At the PBEsol+D3 level, the (11-20) surface of MgZnO2 [P3m1] (4.9 Å film) shows a conduction band minimum below the vacuum level of 3.12 eV.
According to BLYP, rhombohedral ScNaSTe [R3m] has a formation enthalpy of -1.51 eV atom⁻¹.